Calculated properties

monoclinic HfO2 [P21/c], Si on Hf's site next to a vacancy of Hf / hybrid DFT (HSE06) (remark: the host may rearrange around Si_Hf–v_Hf(0); Si_Hf–v_Hf can rearrange into a lower defect; shallow levels aren't counted) / highest stable charge state q_max: 0 e
Ca4 Mg1 N6 Si2 [No. 70], Si-on-Mg antisite / r²SCAN with HSE06 band edges (remark: further charges may be stable) / number of unpaired electrons in the +2 charge state: 0.00 / number of unpaired electrons in the 0 charge state: 0.00 / number of unpaired electrons in the -1 charge state: 1 / number of unpaired electrons in the -2 charge state: 0.00
Nb9 O25 V1(120) surface [No. 82], O termination above O, O and O, from the bulk band edges / hybrid DFT (HSE06) / electron affinity χ: 5.21 eV
Ti5Se2Te2 [No. 87], randomly mixed alloy / DFT (r2SCAN) / heat of formation: -0.96 eV atom⁻¹
Na1 Nd1 O2(100) surface [No. 141], Na1 Nd1 O2 termination above Na1 Nd1 O2 / DFT (r2SCAN) / Na surface-atom displacement along the outward normal, referenced to the slab center: 0.05 angstrom / O surface-atom displacement along the outward normal, referenced to the slab center: -0.05 angstrom / Nd surface-atom displacement along the outward normal, referenced to the slab center: -0.09 angstrom
yttrium orthoscandate [No. 73], H interstitial defect / r²SCAN with HSE06 band edges / transition level ε(+/−) measured from the VBM: 3.58 eV / transition level ε(+/−) measured down from the CBM: 2.03 eV
Pr2(HPO3)3·H2O [No. 14], H vacancy, 4e site (0.14, 0.75, 0.33), in equilibrium with the decomposition products of the host / r²SCAN with HSE06 band edges / formation energy E_f of the defect with charge +1 for a Fermi level at the top of the valence band: -0.94 eV / formation energy E_f of the defect with charge 0 for a Fermi level at the top of the valence band: 1.75 eV / formation energy E_f of the defect with charge -1 for a Fermi level at the top of the valence band: 5.69 eV
ZnSn(Sb1−xAsx)2 (x = 0.625) [No. 122], randomly mixed alloy / r²SCAN+rVV10 / average first-neighbour Zn–Sb interatomic distance: 2.61 angstrom / average first-neighbour Zn–As interatomic distance: 2.47 angstrom / average first-neighbour Sn–Sb interatomic distance: 2.79 angstrom / average first-neighbour Sn–As interatomic distance: 2.64 angstrom
wurtzite zinc(II) oxide [No. 186], La at the Zn position, under the most favorable growth conditions for the defect / r²SCAN with HSE06 band edges (remark: further charges may be stable) / defect formation enthalpy with the Fermi energy at midgap: -0.05 eV
Ag3 F12 Sb1(001) surface [No. 2], half a layer of F termination above F and F / DFT (r2SCAN) / work function: 7.86 eV
ordered Cd0.5Zn0.5Te [No. 122], Li at the Zn position, under the most favorable growth conditions for the defect / r²SCAN+rVV10 with HSE06 band edges / formation energy E_f of the defect with charge +1 for a Fermi level at the top of the valence band: 1.38 eV / formation energy E_f of the defect with charge 0 for a Fermi level at the top of the valence band: 0.92 eV / formation energy E_f of the defect with charge -1 for a Fermi level at the top of the valence band: 0.97 eV
CrVO4-type vanadium(III) orthophosphate(001) surface [No. 63], half a layer of V termination above O, from the bulk band edges / r²SCAN+U / electron affinity χ: 3.71 eV